Computed values

Co₃Al₂Si₃O₁₂ garnet was studied in r²SCAN+U, where its density equals 4.48 g cm⁻³ and its energy relative to competing phases equals 13 meV/atom.